Computed values

crystal, symmetry, method, result, expt.
Li₆Hg₃In, No. 11, DFT-r2SCAN, density 7.08 g/cm³; energy above competing phases 9 meV/atom; cohesive energy 1.67 eV/atom; states at Fermi level 0.26 per eV per atom, -
orthorhombic CaVO3, Pnma, DFT-r2SCAN, density 4.33 g/cm³; energy above competing phases -14 meV/atom; cohesive energy 6.08 eV/atom, "density 4.291 g/cm³ (perovskite type, X-ray cell volume)"
Ho₃NTe₃, No. 62, DFT-HSE06, density 7.32 g/cm³; energy above competing phases 41 meV/atom, -
Dy4SnTe3, R-3m, r2SCAN+rVV10, density 8.25 g/cm³; energy above competing phases 42 meV/atom; states at Fermi level 0.34 per eV per atom, -
Li₂CoGa₈, No. 123, DFT-r2SCAN, density 6.11 g/cm³; energy above competing phases 62 meV/atom; cohesive energy 2.96 eV/atom; states at Fermi level 0.29 per eV per atom, -
Al₂Se₂S, No. 9, DFT-r2SCAN, density 3.32 g/cm³; energy above competing phases 5 meV/atom; cohesive energy 4.12 eV/atom, -
Ba4InBi4, P42/nmc, DFT-r2SCAN, density 6.35 g/cm³; energy above competing phases 43 meV/atom; cohesive energy 3.16 eV/atom; states at Fermi level 0.55 per eV per atom, -
Al₂GeO₄, No. 40, DFT-r2SCAN, density 3.29 g/cm³; energy above competing phases 139 meV/atom; cohesive energy 5.82 eV/atom, -
Ca₂ZnP₂, No. 36, r2SCAN+rVV10, density 3.17 g/cm³; energy above competing phases -62 meV/atom; cohesive energy 3.80 eV/atom, -
ordered ZrSn₀.₅Ge₁.₅, No. 51, DFT-r2SCAN, density 7.41 g/cm³; energy above competing phases 45 meV/atom; cohesive energy 4.94 eV/atom; states at Fermi level 0.27 per eV per atom, -
Hf8N5, P-4m2, DFT-r2SCAN, density 13.42 g/cm³; energy above competing phases 76 meV/atom; cohesive energy 7.23 eV/atom; states at Fermi level 0.43 per eV per atom, -
HfTaC₂, No. 166, DFT-r2SCAN, density 13.57 g/cm³; energy above competing phases -15 meV/atom; states at Fermi level 0.27 per eV per atom, "Ta0.5Hf0.5C (alloy, rock salt, Fm-3m): density 13.6 g/cm³ (X-ray diffraction)"